{"formula": "tetragonal Ba₂Pd₃PtSb₄", "sg": "P4̄m2, tetragonal", "xc": "r²SCAN", "atomic volume [A^3/atom]": 24.5}
{"formula": "orthorhombic LaMgPd₂In₄", "sg": "Amm2, orthorhombic", "xc": "r²SCAN", "atomic volume [A^3/atom]": 22.4}
{"formula": "monoclinic RhZnGa", "sg": "C2/m, monoclinic", "xc": "r²SCAN", "atomic volume [A^3/atom]": 13.9}
{"formula": "tetragonal Sr₂Ni₃ZnGe₄", "sg": "P4̄m2, tetragonal", "xc": "r²SCAN", "atomic volume [A^3/atom]": 17.8}
{"formula": "orthorhombic MgPd₄Pt", "sg": "Cmmm, orthorhombic", "xc": "r²SCAN", "atomic volume [A^3/atom]": 15.1}
{"formula": "monoclinic TlSn₂Cl₆", "sg": "C2/m, monoclinic", "xc": "r²SCAN+rVV10", "atomic volume [A^3/atom]": 30.9}
{"formula": "monoclinic K₃Tl₃RuO₈", "sg": "C2/m, monoclinic", "xc": "r²SCAN", "atomic volume [A^3/atom]": 16.3}
{"formula": "orthorhombic CsCuCdF₆", "sg": "Imma, orthorhombic", "xc": "r²SCAN", "atomic volume [A^3/atom]": 16.4}